Calculated properties

[rev-vdW-DF2] Pt(MeCp)(CH3)2 adsorbed on Si-terminated PtSi(011) (axes b < a < c): shortest bond from adsorbate Pt to surface Si = 2.56 Å, shortest bond from adsorbate Pt to surface Pt = 2.87 Å, shortest bond from adsorbate C to surface Si = 1.93 Å, longest Pt-C bond length within the adsorbate = 2.17 Å, longest C-C bond length within the adsorbate = 1.56 Å